Calculated properties

crystal  symmetry  theory  ΔH_f [eV per atom]
intermetallic ZnNiCu  Imma, #74  PET-OMat-S (machine-learned potential)  0.0
HfSnS2Te2  P-3m1  LDA  -0.7